DFT results

ordered Mg0.5Hg0.5S0.25Se0.75 (No. 156) was studied in LDA+U (remark: doubtful: the gap is so narrow that the bands may be crossed or inverted), where its calculated lowest direct bandgap equals 0.035 eV.

ZrMo2S8 (P-3m1) was studied in r2SCAN+D3(BJ), where its average volume per atom equals 25.2 A^3/atom.

Within PET-OMAD-S (machine-learned potential), GeSn8C (No. 160) is found to have a B0 of 47 GPa.

Co2PdFe4 (No. 107) (+1.6% biaxial strain in the (110) plane) was studied in hybrid DFT (HSE06), where its magnetic moment equals 2.30 μB/atom.

Within hybrid DFT (HSE06), HgWO4 (No. 15) is found to have a calculated bandgap of 3.63 eV.

InGa5P2As4 (No. 6) (+1.2% biaxial strain in the (001) plane) was studied in PET-OMAD-S (machine-learned potential), where its E_strained − E_unstrained equals 2.964 meV per atom and its half-trace of the in-plane stress tensor (compression negative) equals 1.688 GPa.

Pb4CdSeTe4 (No. 139) was studied in DFT (PBEsol), where its θD from the mean sound velocity equals 182.3 K.

Cd2TeCl2 (No. 164) was studied in LDA (VWN), where its DOS near EF (about ±0.2 eV) equals 0.094 states/eV per atom.